First-principles data

rhombohedral titanium tungsten carbide Ti5W3C8 (R-3m) by r2SCAN meta-GGA → formation energy -0.7 eV/atom
rock-salt manganese(II) selenide by r2SCAN+U → largest atomic moment 4.49 μB, magnetisation 0.00 T, lead of parallel spins over the best other order -43 meV per magnetic atom